{"formula": "TlMgInI2Br4", "sg": "C2, monoclinic", "xc": "TM", "reciprocal of the direction-averaged inverse hole effective mass [mₑ]": 0.856}
{"formula": "NbOIBr2", "sg": "C2, monoclinic", "xc": "r2SCAN+D3(BJ)", "reciprocal of the direction-averaged inverse hole effective mass [mₑ]": 1.697}
{"formula": "Fr2LuAgI3Br3", "sg": "Fmm2, orthorhombic", "xc": "OFR2", "reciprocal of the direction-averaged inverse hole effective mass [mₑ]": 0.559}
{"formula": "Zr2SnS2Se4", "sg": "P3m1, trigonal", "xc": "rVV10", "remark": "doubtful: the gap is so narrow that the bands may be inverted", "reciprocal of the direction-averaged inverse hole effective mass [mₑ]": 0.279}